First-principles data

La3Ni2O6 [I4/mmm] by r2SCAN => D_calc 6.90 g/cm3, energy relative to the most stable decomposition products 53 meV/atom, E_coh 6.25 eV per atom, DOS at EF 0.14 per eV per atom
Gd2SiO [R-3m, #166] by r2SCAN => D_calc 7.63 g/cm3, energy relative to the most stable decomposition products 314 meV/atom, E_coh 5.58 eV per atom, DOS at EF 0.49 per eV per atom
HfZr4Sb4 [P-31m] by r2SCAN => D_calc 8.59 g/cm3, energy relative to the most stable decomposition products 31 meV/atom, E_coh 5.09 eV per atom, DOS at EF 0.70 per eV per atom
MnCr4GeSe8 [F-43m] by r2SCAN => D_calc 5.16 g/cm3, E_coh 3.70 eV per atom
SrCuF4 [I4/mcm, #140] by PBE => D_calc 4.24 g/cm3, energy relative to the most stable decomposition products -11 meV/atom, E_coh 4.37 eV per atom
Ca3HgTl [Pmc21, #26] by r2SCAN => D_calc 5.63 g/cm3, energy relative to the most stable decomposition products 27 meV/atom, E_coh 2.24 eV per atom, DOS at EF 0.61 per eV per atom
Fe2O2(CO3) [Cc] by PBE => D_calc 3.65 g/cm3, energy relative to the most stable decomposition products 52 meV/atom, E_coh 5.42 eV per atom
SnSe2 [P-3m1, #164] by PBE => D_calc 5.05 g/cm3, energy relative to the most stable decomposition products -31 meV/atom, E_coh 3.15 eV per atom [measured: density = 6.01 g/cm³ (trigonal), cohesive energy = 3.03 eV per atom (heats of formation)]
RbSrCl3 [R-3] by r2SCAN+rVV10 => D_calc 2.63 g/cm3, energy relative to the most stable decomposition products 61 meV/atom, E_coh 3.97 eV per atom
hexagonal GdInO3 by r2SCAN => D_calc 7.38 g/cm3, energy relative to the most stable decomposition products -5 meV/atom, E_coh 5.78 eV per atom
BaLaMgTaO6 [P21/m, #11] by r2SCAN => D_calc 7.31 g/cm3, energy relative to the most stable decomposition products 1 meV/atom, E_coh 6.66 eV per atom
Bi2TeSe2 [P3m1, #156] by r2SCAN+rVV10 => D_calc 7.43 g/cm3, energy relative to the most stable decomposition products 5 meV/atom, E_coh 2.99 eV per atom [measured: Bi2TeSe2 (skippenite, R-3m): density = 7.94 g/cm³ (calculated from X-ray cell)]
BaPtSi3 [I4mm, #107] by r2SCAN => D_calc 7.01 g/cm3, E_coh 4.99 eV per atom, DOS at EF 0.33 per eV per atom
ZrRhZn2 [Fm-3m] by r2SCAN => D_calc 8.81 g/cm3, energy relative to the most stable decomposition products 118 meV/atom, E_coh 3.99 eV per atom, DOS at EF 0.38 per eV per atom
Li2AgF5 [C2/c, #15] by r2SCAN+rVV10 => D_calc 3.95 g/cm3, energy relative to the most stable decomposition products 57 meV/atom, E_coh 3.53 eV per atom
AgCoF4 [Cmcm, #63] by r2SCAN+U => D_calc 4.45 g/cm3, energy relative to the most stable decomposition products 64 meV/atom
Rb2KAlAs2 [Ibam, #72] by r2SCAN+rVV10 => D_calc 3.35 g/cm3, E_coh 2.74 eV per atom
C15 CaNi2 by PBEsol => D_calc 5.93 g/cm3, DOS at EF 1.02 per eV per atom
TiMo4As4 [Cm, #8] by r2SCAN => D_calc 7.91 g/cm3, E_coh 4.76 eV per atom, DOS at EF 0.42 per eV per atom
LaZnI [P-3m1] by r2SCAN+rVV10 => D_calc 5.68 g/cm3, energy relative to the most stable decomposition products 7 meV/atom, E_coh 3.47 eV per atom, DOS at EF 0.66 per eV per atom
α-Fe2O3 [R-3c] by r2SCAN+U => D_calc 5.23 g/cm3, energy relative to the most stable decomposition products -115 meV/atom [measured: density = 5.24 g/cm³ (hexagonal)]
Li4BN2(N3) [Cmmm] by r2SCAN+rVV10 => D_calc 1.48 g/cm3, E_coh 4.30 eV per atom
U4BeBN2 [R3m, #160] by r2SCAN => D_calc 14.20 g/cm3, energy relative to the most stable decomposition products 149 meV/atom, E_coh 5.92 eV per atom, DOS at EF 1.12 per eV per atom
NaLuF4 [P3, #143] by r2SCAN => D_calc 6.56 g/cm3, energy relative to the most stable decomposition products -41 meV/atom, E_coh 5.44 eV per atom